Simulation summary

hybrid DFT (HSE06) gives the (100) surface of NiIn3 (P42/mnm) (10.1-Å-thick slab) a density of states within about 0.2 eV of the Fermi level of 0.417 states/eV per atom.

DFT (r2SCAN) predicts that a 2D form of Zr2VS4Te2 (Cm) (1L nanosheet) (remark: doubtful) has a work function of 5.69 eV.

SevenNet-0+D3(BJ) (machine-learned potential) gives a neutral In-on-Sc antisite defect in YSc2InN4 (Cmmm) (32 atoms per supercell, pure elements as reference) a formation energy of 4.38 eV.

DFT (r2SCAN) predicts that V3Al (P4/mmm) has a density of states within about 0.2 eV of the Fermi level of 0.700 states/eV per atom and a mean Fermi velocity of 3.012 10⁵ m/s.